Computed values

CsBaSb₄ [Pm] | PBE | minimum first-shell coordination distance d_min of Ba 3.505 Å | maximum distance from Ba to its first-shell neighbors 4.316 Å
orthorhombic dibarium silicate | PBEsol (remark: doubtful) | minimum first-shell coordination distance d_min of Ba 2.594 Å